Calculated properties

1. chalcopyrite CuAlSe$_{2}$, +2.25% uniaxial strain along [110], other dimensions held: DFT (PBEsol) (remark: without LO-TO splitting) highest phonon wavenumber at q = 0 (without LO–TO splitting) 348 cm-1
2. Bi$_{2}$Se$_{5}$ (C2/m): DFT-LDA (remark: without LO-TO splitting) highest phonon wavenumber at q = 0 (without LO–TO splitting) 193 cm-1
3. BaSr2Zn (I4/mmm): PET-OMat-S (machine-learned potential) (remark: without LO-TO splitting) highest phonon wavenumber at q = 0 (without LO–TO splitting) 102 cm-1
4. Sr$_{2}$Mg$_{3}$O$_{5}$ (Immm): HSE06 hybrid DFT (remark: without LO-TO splitting) highest phonon wavenumber at q = 0 (without LO–TO splitting) 609 cm-1